Al diffusion along the symmetrical [1-10] tilt boundary (Σ = 3, (111) boundary plane) in face-centred cubic Cu by RPBE (remark: the same calculation in r2SCAN missed its lab check) -> vacancy-mediated migration barrier of substitutional Al on Cu sites along [1-10], as an Al–vacancy pair 0.66 eV, vacancy-mediated migration barrier of substitutional Al on Cu sites along [11-2], as an Al–vacancy pair 0.66 eV